Calculations on the (0001) surface of La6RhO12 (lanthanum rhodium oxide) (R-3, #148) with r2SCAN yield a surface energy γ of 0.70 J m⁻².
With r2SCAN, we obtain for the (100) surface of Au-Hg-Cd compound AuHgCd2 (I4/mmm, #139) a surface energy γ of 0.37 J m⁻².
Calculations on the (10-10) surface of Ba3ZnTe2S3 (P6_3/m, #176) with r2SCAN+rVV10 yield a surface energy γ of 0.38 J m⁻².
With r2SCAN, we obtain for the (105) surface of Re2IrAl2 (I4/mmm) a surface energy γ of 2.62 J m⁻².
Calculations on the (01-11) surface of ZnThF6 (zinc thorium fluoride) (R-3m, #166) with r2SCAN (remark: perhaps lowered by a distortion) yield a surface energy γ of 0.35 J m⁻².
With r2SCAN, we obtain for the (031) surface of CoFe2Te3 (cobalt iron telluride) (Imm2, #44) a surface energy γ of 0.15 J m⁻².
With r2SCAN+rVV10, we obtain for the (210) surface of MgIn2SnN4 (magnesium indium tin nitride) (Pmn2_1, #31) a surface energy γ of 1.77 J m⁻².
With PBEsol, we obtain for the (130) surface of Ag3In8Ga (C2) a surface energy γ of 0.68 J m⁻².
Calculations on the (112) surface of Fe-Ga compound FeGa3 (P4_2/mnm, #136) (nonmagnetic calculation) with r2SCAN yield a surface energy γ of 1.57 J m⁻².
Calculations on the (010) surface of Ag2HgGeTe3S (Cm, #8) with r2SCAN+rVV10 yield a surface energy γ of 0.44 J m⁻².
Calculations on the (110) surface of Co-Ga-Al compound CoGa4Al (I4/mcm, #140) (nonmagnetic calculation) with r2SCAN yield a surface energy γ of 0.96 J m⁻².
Calculations on the (211) surface of ordered BeTe0.25Se0.75 (P-43m, #215) with r2SCAN+rVV10 yield a surface energy γ of 0.93 J m⁻².
Calculations on the (001) surface of Zn-Pb compound Zn11Pb (I4_1/amd, #141) with r2SCAN yield a surface energy γ of 0.79 J m⁻².
With r2SCAN, we obtain for the (10-4) surface of CsNb3Se3 (cesium niobium selenide) (P2_1/m, #11) (remark: perhaps lowered by a distortion) a surface energy γ of 0.17 J m⁻².
With r2SCAN+rVV10, we obtain for the (111) surface of ZnIn3N4 (zinc indium nitride) (P-43m, #215) a surface energy γ of 1.75 J m⁻².
Calculations on the (0001) surface of Al5BO5 (P3, #143) with r2SCAN (remark: may be polar) yield a surface energy γ of 1.66 J m⁻².